Computed values

Task: estimate the transition-state theory on rev-vdW-DF2 on r²SCAN+rVV10 geometries result for one NH3 molecule in amorphous SiO$_{2}$ (densified) (remark: not checked against measurements; the glass is a bond-switching model; uncertain by an order of magnitude or more; a real film may be far more permeable; in some cells a lower path may be missing, or one of the path's saddles is unconfirmed, so the barrier may be too low).
Answer: base-10 logarithm of the dilute-gas permeability P in mol/(m s Pa) at 200 °C, median across 5 cells -28.9, base-10 logarithm of the dilute-gas permeability P in mol/(m s Pa) at 400 °C, median across 5 cells -25.1 and base-10 logarithm of the dilute-gas permeability P in mol/(m s Pa) at 900 °C, median across 5 cells -21.2